[r2SCAN+rVV10] SnInIBr₄ (C2/m, monoclinic): main component Vzz of the EFG tensor at In = -5.06 ×10²¹ V/m², quadrupole asymmetry parameter for indium = 0.81, modulus of the indium nuclear quadrupole coupling e²Qq/h = 94.5 MHz, maximum indium nuclear quadrupole resonance (NQR) frequency = 14.9 MHz, main component Vzz of the EFG tensor at Sn = -9.66 ×10²¹ V/m², quadrupole asymmetry parameter for tin = 0.90
[DFT (r2SCAN)] L12 PtFe₃ (Pm3̄m, cubic): main component Vzz of the EFG tensor at Fe = -0.89 ×10²¹ V/m², quadrupole asymmetry parameter for iron = 0.00, main component Vzz of the EFG tensor at Pt = 0.00 ×10²¹ V/m²
[DFT (r2SCAN)] La2Fe2P2N (C2/m): main component Vzz of the EFG tensor at La = -3.72 ×10²¹ V/m², quadrupole asymmetry parameter for lanthanum = 0.48, modulus of the lanthanum nuclear quadrupole coupling e²Qq/h = 18.5 MHz, maximum lanthanum nuclear quadrupole resonance (NQR) frequency = 3.88 MHz, main component Vzz of the EFG tensor at Fe = 2.27 ×10²¹ V/m², quadrupole asymmetry parameter for iron = 0.67
[DFT (r2SCAN)] CoCu₂Se₄ (C2/m, monoclinic): main component Vzz of the EFG tensor at Cu = 1.59 ×10²¹ V/m², quadrupole asymmetry parameter for copper = 0.44, modulus of the copper nuclear quadrupole coupling e²Qq/h = 8.46 MHz, maximum copper nuclear quadrupole resonance (NQR) frequency = 4.37 MHz, main component Vzz of the EFG tensor at Co = 0.55 ×10²¹ V/m², quadrupole asymmetry parameter for cobalt = 0.30
[DFT (r2SCAN)] CuAu5Bi (P4/mmm): main component Vzz of the EFG tensor at Cu = -0.37 ×10²¹ V/m², quadrupole asymmetry parameter for copper = 0.00, modulus of the copper nuclear quadrupole coupling e²Qq/h = 1.98 MHz, maximum copper nuclear quadrupole resonance (NQR) frequency = 0.990 MHz, main component Vzz of the EFG tensor at Bi = 9.21 ×10²¹ V/m², quadrupole asymmetry parameter for bismuth = 0.00
[DFT (r2SCAN)] Li2Mg2US6 (C2/m): main component Vzz of the EFG tensor at Li = -0.029 ×10²¹ V/m², quadrupole asymmetry parameter for lithium = 0.01, modulus of the lithium nuclear quadrupole coupling e²Qq/h = 0.028 MHz, maximum lithium nuclear quadrupole resonance (NQR) frequency = 0.014 MHz, main component Vzz of the EFG tensor at Mg = 0.42 ×10²¹ V/m², quadrupole asymmetry parameter for magnesium = 0.08
[DFT (r2SCAN)] Ni3Zn (I4/mmm): main component Vzz of the EFG tensor at Zn = -0.36 ×10²¹ V/m², quadrupole asymmetry parameter for zinc = 0.00, modulus of the zinc nuclear quadrupole coupling e²Qq/h = 1.05 MHz, maximum zinc nuclear quadrupole resonance (NQR) frequency = 0.315 MHz
[DFT (r2SCAN)] In₂RhY₅ (Pbam, orthorhombic): main component Vzz of the EFG tensor at Rh = -14.0 ×10²¹ V/m², quadrupole asymmetry parameter for rhodium = 0.67, main component Vzz of the EFG tensor at In = 11.6 ×10²¹ V/m², quadrupole asymmetry parameter for indium = 0.12, modulus of the indium nuclear quadrupole coupling e²Qq/h = 217 MHz, maximum indium nuclear quadrupole resonance (NQR) frequency = 36.1 MHz
[DFT (r2SCAN)] pentasodium aluminate (Na₅AlO₄) (Pbca, orthorhombic): main component Vzz of the EFG tensor at Al = -0.50 ×10²¹ V/m², quadrupole asymmetry parameter for aluminum = 0.96, modulus of the aluminum nuclear quadrupole coupling e²Qq/h = 1.79 MHz, maximum aluminum nuclear quadrupole resonance (NQR) frequency = 0.476 MHz
[DFT (r2SCAN)] Co₄Y₃B₄C₃ (I4/mmm, tetragonal): main component Vzz of the EFG tensor at Co = 3.62 ×10²¹ V/m², quadrupole asymmetry parameter for cobalt = 0.40, modulus of the cobalt nuclear quadrupole coupling e²Qq/h = 36.7 MHz, maximum cobalt nuclear quadrupole resonance (NQR) frequency = 7.74 MHz
[r2SCAN+rVV10] AcYRb₂Se₄ (P2/m, monoclinic): main component Vzz of the EFG tensor at Y = 2.09 ×10²¹ V/m², quadrupole asymmetry parameter for yttrium = 0.17, main component Vzz of the EFG tensor at Ac = 12.8 ×10²¹ V/m², quadrupole asymmetry parameter for actinium = 0.69
[r2SCAN+U] Li2CuBr4 (C2/m): main component Vzz of the EFG tensor at Li = 0.055 ×10²¹ V/m², quadrupole asymmetry parameter for lithium = 0.84, modulus of the lithium nuclear quadrupole coupling e²Qq/h = 0.053 MHz, maximum lithium nuclear quadrupole resonance (NQR) frequency = 0.029 MHz, main component Vzz of the EFG tensor at Cu = -12.2 ×10²¹ V/m², quadrupole asymmetry parameter for copper = 0.05